- slab model of the monoclinic Hf0.5Zr0.5O2 (-101) surface (P21/c, free-standing, 8 cation layers), Hf and Zr on alternating planes, each surface covered with 1 NH3 per 35 Å² cell: r2SCAN+rVV10 (remark: not checked against measurements; sensitive to the arrangement of H; the k-mesh can miss a band edge) ionisation energy I (mean of top and bottom faces) 5.60 eV, mean electron affinity of the two faces 1.33 eV, calculated E_gap (counting any surface states) 4.27 eV
- a free-standing (101) film of 6 cation layers cut from tetragonal (P42/nmc) ZrO2, indexed on a 3.6 × 3.6 × 5.2 Å cell, bare, doped with 1 La for Zr and 1 F for O per 45 Å² cell, dopants in the middle layers: one-shot HSE06 on r2SCAN+rVV10 orbitals and geometries (remark: not checked against measurements; the k-mesh can miss a band edge) IP (surface with the higher vacuum level) 7.91 eV, IE (lower-E_vac face) 7.69 eV, electron affinity of the surface with the higher vacuum level 2.54 eV, electron affinity of the surface with the lower vacuum level 2.32 eV, calculated E_gap (counting any surface states) 5.36 eV